DFT results

pristine W(110) after an uptake of 7.1 O atoms nm⁻², recoil ejection of W from the surface, single MD trajectory, 14.09 eV outward normal recoil of W (10 W-W, 2 W-O surface bonds, depth 1.15 Å below the top atom), cell area 0.85 nm², 0 K / r2SCAN molecular dynamics / force on W at 140.06 fs (positive back toward the surface): 1.58 eV/Å / force on W at 182.01 fs (positive back toward the surface): 0.96 eV/Å / force on W at 232.31 fs (positive back toward the surface): 0.29 eV/Å / force on W at 286.3 fs (positive back toward the surface): 0.15 eV/Å